Calculated properties

formula	symmetry	case	method	remark	result
Ge_Mo in free-standing monolayer 2H-MoSe₂	-	-	HSE	not checked against measurements	formation energy when neutral (from diamond-structure Ge and bcc Mo) 4.80 eV
Pd₅TlP	P4/mmm, tetragonal	crystal structure from r2SCAN	HSE	-	vF (Fermi-surface average) 8.33 ×10⁵ m/s